crystal; case; method; remark; result
Si grain-boundary diffusion in the Σ = 11 (113)[1-10] symmetric tilt GB of FCC Ir; -; RPBE; the same calculation in r2SCAN missed its lab check; "excess energy of Si on a substitutional site over the most favorable Si configuration there 0.00 eV; ΔE(Si_Ir–V_Ir) vs. the lowest-energy Si configuration there 1.12 eV"
silicon diffusion along the CSL heterointerface of Cu(111) and N-terminated TaN(0001) in the WC structure; near-coincidence 4:3 cell, rotated through 30°, TaN layer under -0.6% and -0.6% in-plane strain; r2SCAN; "this method missed its lab check; an idealized interface"; "excess energy of Si on a substitutional site over the most favorable Si configuration there 0.00 eV; ΔE(Si_Cu–V_Cu) vs. the lowest-energy Si configuration there 0.32 eV"